Calculated properties

Q: What does B2GP-PLYP-D3(BJ)//ωB97X-D3(BJ) give for the gas-phase dissociation Al(OEt)3 → Al(OEt)2 + OEt (remark: not checked against measurements; a structure keeps a stray imaginary mode)?
A: The bond dissociation energy (BDE) at 0 K is 4.91 eV.

Q: What does r2SCAN+rVV10 give for the reaction BCl3 → BCl2* + Cl* (dissociative adsorption) on adsorbate-free α-quartz SiO$_2$(0001) slab capped by siloxane linkages (slab area 1.44 nm² per cell) (remark: this method missed its lab check on barriers; may be largely strain)?
A: The activation energy from the adsorbed state is 3.50 eV, the transition-state energy relative to the separated reactants is 3.16 eV, the E$_a$,rev is 0.45 eV and the overall ΔE‡ (greatest rise from any state to any that follows it) is 3.50 eV.